Computed values

WC-type molybdenum phosphide by PBEsol, quasi-harmonic to first order => mean linear CTE (300–1000 K, PBEsol) 6.2 ×10⁻⁶ K⁻¹, direction-averaged linear CTE at 300 K from PBEsol 5.4 ×10⁻⁶ K⁻¹, average Grüneisen parameter at 300 K (PBEsol) 1.48
NdRu2BeC (neodymium ruthenium beryllium carbide) in Cmcm by PBEsol, quasi-harmonic to first order => mean linear CTE (300–1000 K, PBEsol) 8.2 ×10⁻⁶ K⁻¹, direction-averaged linear CTE at 300 K from PBEsol 7.2 ×10⁻⁶ K⁻¹, average Grüneisen parameter at 300 K (PBEsol) 1.55, αV BT (300 K, PBEsol) 3.75 MPa/K